Calculated properties

We ran harmonic transition-state theory on optB88-vdW//rev-vdW-DF2 on the reaction Si2H6* → 2 SiH3* on Ni-terminated δ-Ni2Si(100) (axes b < a < c) precovered with 5.7 Cl per nm² (cell cross-section 1.05 nm^2) (remark: the same calculation in rev-vdW-DF2 missed its lab check on clean surfaces' barriers; a lower path, on which other bonds change too, may exist) and found that its log₁₀(k_−1/s⁻¹), reverse step, per site with θ = 1 for each reacting adsorbate, T = 300 °C is -6.7 and its log10 of the unblocked reaction probability per gas-surface encounter at 300 °C (no blocking by the layer) is -2.4.
When a lone Re ad-atom directly on AlN(10-10), with no layer in between (adsorption only, no surface reaction) is calculated with r²SCAN+rVV10 (remark: this method missed its lab check), the single-atom adsorption strength relative to the gas-phase atom (higher = more strongly bound) is 2.72 eV.
When the 12 O atoms (those within 4 Å of the defect) at an O vacancy holding one H (charge -1; as H on metal; the missing O was bonded to 4 Zn; nearest metals Zn at 1.9 Å, Zn at 2.0 Å, Zn at 2.1 Å, Zn at 2.2 Å and Zn at 3.4 Å) in amorphous ternary oxide containing gallium and zinc in a mole ratio of 1 to 5 is calculated with DFT-r2SCAN (remark: not checked against measurements; a learned potential made the glass; it may ionize in a larger cell; metals trap two of the electrons, and in HSE06 such forms are almost never as stable as charge +1; without the cell's charged background, about 0.2 eV higher per unit of positive charge), the initial-state ⟨EB(defect) − EB(no defect)⟩ for the O 1s level of the same atoms is -0.11 eV.
When the band of the C-C stretch of CH3 bonded to C (mixed with the rock of CH3 bonded to C; the lower in wavenumber of 2 such; 3 modes per cell) at the reacting site after the step O-H* + Hf(OEt)4 → O-Hf(OEt)3* + EtOH on α-cristobalite SiO2(101) with 4.9 single silanols per nm² (1.6 nm² cell) is calculated with r²SCAN+rVV10 (remark: the product may have lower forms), the average length of the stretching bonds is 1.515 Å, the axial component of the bond's Cartesian interatomic force constant is 19.0 eV/Å² and the fraction of the band's vibrational character from the assigned motion is 40 %.
When the reaction Si-O + HBr → Si-Br + H-O of one molecule with one Si-O bond in x = 1.75 composition of a-SiOₓ modeled by Si40O70 (at one 1.65 Å bond picked for a low transition state, with the attacked Si bonded to 3 O and 1 Si, and the leaving O to 2 Si at an angle of 135° to the bond, at the transition state) is calculated with r²SCAN+rVV10 (remark: the glass is a bond-switching model), the net Bader charge of the silicon atom under attack is 2.14 e, the atoms-in-molecules (AIM) net charge of the leaving oxygen is -1.48 e, the partial charge (Bader) on the molecule's Br is -0.63 e and the net atomic charge of the transferred H from Bader analysis is 0.64 e.
When an O atom (neighbours Ga at 1.97 Å (which has 6 O), In at 2.09 Å (4 O), In at 2.09 Å (5 O); 3.55 Å from the defect) at an O vacancy holding one H (charge -1; as H on metal; the missing O was bonded to 1 In, 1 Ga and 2 Zn; nearest metals Ga at 1.7 Å, Zn at 1.9 Å, Zn at 1.9 Å, In at 2.6 Å and Ga at 3.2 Å) in amorphous In-Ga-Zn oxide (In:Ga:Zn = 4:2:3) is calculated with LAK ΔSCF on r²SCAN geometries (remark: not checked against measurements; a learned potential made the glass; metals trap two of the electrons, and in HSE06 such forms are almost never as stable as charge +1; without the cell's charged background, about 0.2 eV higher per unit of positive charge), the O 1s BE shift vs. mean O BE of the defect-free film is -0.34 eV.
We ran harmonic transition-state theory on optB88-vdW//rev-vdW-DF2 on the reaction Al(Me-amd)(CH3)* → Al(CH3)* + Me-amd* on Al/Cu-terminated η2-CuAl(001) (axes b < c < a) (Me-amd: N,N'-dimethylacetamidinate) (remark: the same calculation in rev-vdW-DF2 missed its lab check on barriers; the saddle has no imaginary mode on a rigid slab) and found that its log10 of the rate constant of the forward reaction in s⁻¹ at 200 °C is 2.4, its log10 of the rate constant of the forward reaction in s⁻¹ at 300 °C is 4.4, its log10 of the rate constant of the forward reaction in s⁻¹ at 400 °C is 5.8 and its log₁₀(k_−1/s⁻¹), reverse step, per site with θ = 1 for each reacting adsorbate, T = 300 °C is 7.2.
We ran DFT-r2SCAN on an extra N atom in amorphous Ta4N (in one cell, at the most stable site, with nearby atoms Ta 2.08, Ta 2.09, Ta 2.11, Ta 2.14, Ta 2.15 Å away) (remark: a learned potential made the glass) and found that its Bader charge QB of nitrogen is -1.69 e, its approx. partial volume V_N is 5.1 Å3 and its maximum host-atom displacement (Ta atom) is 0.13 Å.